Calculated properties

1. InAs (F-43m), under a constant hydrostatic tension of 2 GPa, in tension along [100], other stresses relaxed, stress and strain counted from the hydrostatic state: DFT (r2SCAN) true stress at 1% tensile strain 0.52 GPa, true stress at 2.5% tensile strain 1.31 GPa, true stress at 5% tensile strain 2.71 GPa, true stress at 7.5% tensile strain 4.15 GPa, true stress at 10% tensile strain 5.64 GPa, true stress at 12.5% tensile strain 7.10 GPa
2. elementary step AlClF₂* + * → AlClF* + F* on Ni₂Al₃(101̄1) with Al termination: rev-vdW-DF2 (remark: this method missed its lab check) intrinsic activation energy of the surface step, from the adsorbed reactant 0.54 eV, saddle-point energy with respect to the gaseous reactant -2.04 eV
3. Ge(110) whose top-layer Ge atoms each carry one H, etch step (*Ge)(*GeH)2GeCl + Cl2(g) → (*GeH)2GeCl2 + *GeCl (Cl2 breaking the Ge-Ge back bond), 1.36 nm^2 surface supercell: RPBE//r2SCAN+rVV10 (remark: not checked against measurements) reaction energy relative to the separated reactants -1.53 eV
4. monolayer of ZrSe₂ atop a polar Al₂Se₃ monolayer isostructural with α-In₂Se₃, (1×1)/(1×1) cell, lattice mismatch taken up by the polar layer, its dipole and fourfold-coordinated side facing ZrSe₂: HSE06 on r2SCAN+rVV10 geometries (remark: not checked against measurements) VBM with respect to the top-side vacuum level (at 0.25 of the way from Γ to M) -5.339 eV, wavefunction weight on layer 1 from the bottom at the valence band edge Ev 100 %, wavefunction weight on layer 2 from the bottom at the valence band edge Ev 0.00 %, CBM at M vs. vacuum (top surface) -5.009 eV, proportion of the conduction-band-edge state localised in layer 1 from the bottom 1 %, proportion of the conduction-band-edge state localised in layer 2 from the bottom 99 %
5. TiSi₂(001) (Strukturbericht C54, clean surface), F atom (bonded to Ti of the surface; one of 3 alike) of reacted ClF3 (split into Cl (on Ti) and 3 × F (on Ti)), at a coverage of 0.64/nm²: r2SCAN ΔSCF on r2SCAN+rVV10 geometries (remark: not checked against measurements; the thin slab distorts; the surface is metastable, as it has a lower form; other products may be lower) ΔEB(F 1s) + Φ(adsorbate-free surface), relative to the average over 3 F bonded to Cl in gaseous ClF₃ -5.71 eV, initial-state part of the F 1s shift (relative to F bonded to Cl in gaseous ClF3, a mean over 3 such atoms, after adding the adsorbate-free surface's work function) -2.87 eV, final-state (screening) part of the F 1s shift (relative to F bonded to Cl in gaseous ClF3, a mean over 3 such atoms, after adding the adsorbate-free surface's work function) -2.84 eV
6. Rh (Fm-3m), solute Cu on the (111) surface, unreconstructed, with the B step (close-packed, with a triangular microfacet), on the vicinal (332) surface with terraces 12.3 Å wide, one Cu per 8.0 Å of step, with Cu in place of a step-edge Rh atom: DFT-PBEsol height relative to the unrelaxed step edge -0.11 Å, in-plane offset Δx from the unrelaxed step edge in the step-down direction -0.11 Å, minimum Cu-Rh distance 2.56 Å
7. wurtzite zinc oxide (P6₃mc, #186), ruthenium dopant on a zinc site, charge 0, spin 2, about Cs symmetry, nucleus: O with 4 Zn at 1.97 to 1.98 Å, 3.59 Å from the atom with the most spin: hybrid DFT (HSE06) isotropic hyperfine parameter a for ¹⁷O -0.52 MHz, ¹⁷O dipolar hyperfine coupling T (A∥ = a_iso + 2T) -0.33 MHz, electric quadrupole interaction constant eQV_zz/h of O-17 -0.25 MHz, nuclear quadrupole coupling asymmetry η 0.77, Voronoi spin population of the atom 0.004 electrons, local p-channel spin population (PAW-sphere projection) 0.002 electrons
8. CuAu-I ordered InGaAs2 (P-4m2), Sn on In's site next to a vacancy of In, an ordered alloy, in its lowest form at each charge: hybrid DFT (HSE06) (remark: not checked against measurements) charge-state transition level (-/2-) referenced to the VBM 0.45 eV, pressure coefficient of the (-1/-2) transition level relative to the valence band maximum 5 meV/GPa, linear pressure coefficient of E_CBM − ε(-1/-2) 98 meV/GPa
9. H₂_ads → 2 H_ads on Mo(110) (preadsorbed acac, 1.7 nm⁻²), 1.75 nm² cell, acac: acetylacetonate: harmonic transition-state theory on rev-vdW-DF2 (remark: this method missed its lab check on clean surfaces' barriers; the search may have missed a lower arrangement of the layer) log10 k_fwd (s⁻¹) at 200 °C 12.7, log10 k_fwd (s⁻¹) at 300 °C 12.8, log10 k_fwd (s⁻¹) at 400 °C 12.9, log10 of the reverse rate constant in s⁻¹ at 300 °C, per site at unit coverages 3.2, log10 γ (reaction probability per gas-phase collision with the surface, no blocking by the layer, 300 °C) 0.0
10. β-Si3N4(10-10) with 4.5 NH2 and 4.5 NH per nm², gain peak (mostly the N-H stretch of NH bonded to two Si; the higher in wavenumber of 2 such) in the infrared difference spectrum (after less before, reacting groups only, field normal to the surface, 20 cm-1 line width) of the step N-H* + Hf(NMe2)4 → N-Hf(NMe2)3* + HNMe2, 1.3 nm² cell: r2SCAN+rVV10 (remark: not checked against measurements; the product may have lower forms) increase in IIR per cell, reported as one line of the same peak amplitude 23 km/mol
11. a-Ga-Zn-O (cation ratio Ga:Zn = 2:1), Zn atom (with a share of the trapped electrons; neighbours O at 1.99, 2.02 and 2.26 Å; nearest metal Ga at 2.41 Å; 2.09 Å from the defect) at an O vacancy (charge 0; the missing O was bonded to 2 Ga and 2 Zn; nearest metals Zn at 2.1 Å, Ga at 2.2 Å, Ga at 2.2 Å, Zn at 2.3 Å and Ga at 3.5 Å): LAK ΔSCF on r2SCAN geometries (remark: not checked against measurements; a learned potential made the glass) ΔEB(Zn 2p) with respect to the pristine-film Zn average -0.02 eV
12. vertically stacked bilayer of PtSSe over GaS (PtSSe ordered S-Pt-Se from below) in AbbA CaB stacking, stacking listed bottom to top, anions in uppercase, layers strained to a common in-plane lattice constant: rev-vdW-DF2 with spin-orbit coupling (remark: not checked against measurements) E_VBM relative to the top-surface vacuum level, at k = Γ + 0.25(K − Γ) -5.347 eV, wavefunction weight on layer 1 from the bottom at the valence band edge Ev 38 %, wavefunction weight on layer 2 from the bottom at the valence band edge Ev 62 %, EC − E_vac,top at 0.76 of the Γ→K path -4.327 eV, proportion of the conduction-band-edge state localised in layer 1 from the bottom 1 %, proportion of the conduction-band-edge state localised in layer 2 from the bottom 99 %
13. otherwise H-passivated (111) surface of Si, band of the antisymmetric Ge-H stretch of GeH3 bonded to Si (4 modes per cell) at the reacting site after the step Ge2H6(g) → GeH3* + GeH3* (at two neighbouring top atoms (bare Si and bare Si)), supercell cross-section 1.2 nm²: rev-vdW-DF2 (remark: not checked against measurements; the product may have lower forms) infrared intensity I⊥ (per cell, field perpendicular to the surface plane) 1.6 km/mol
14. TaB2 (P6/mmm), Be on Ta's site: RPBE on r2SCAN geometries (remark: not checked against measurements) defect formation energy of dissolved Be, chemical potentials fixed by bulk Be and bulk Ta 1.74 eV
15. monoclinic HfO2 (P21/c), W on Hf's site next to interstitial H, net spin 2 μB at charge -1 and 1 μB at charge -2, in a metastable form at charge -1: DD-r2SCAN (remark: such values missed their lab check) Franck–Condon shift dFC in charge state -1, from the geometry of charge state -2 1.71 eV, Huang–Rhys factor S for relaxation in charge state -1 from the geometry of charge state -2 69, effective vibrational quantum ħΩ at charge -1 along the generalized coordinate Q between charge states -1 and -2 22 meV, Franck–Condon shift dFC in charge state -2, from the geometry of charge state -1 1.18 eV, Huang–Rhys factor S for relaxation in charge state -2 from the geometry of charge state -1 44, effective vibrational quantum ħΩ at charge -2 along the generalized coordinate Q between charge states -1 and -2 22 meV
16. oxygen interstitial (O_i) in a-In-Ga-Zn-O with In:Ga:Zn = 2:1:2, at a site where it rests at charge 0 as a peroxide ion, with O bonded to Zn at 1.99 Å, Zn at 2.05 Å, and O bonded to Ga at 2.10 Å, In at 2.24 Å, Zn at 2.25 Å: DFT (r2SCAN) (remark: a learned potential made the glass; not checked against measurements, and a related check on crystals missed; a single hole may be bound too weakly; one site in one model) defect correlation energy U_eff -0.31 eV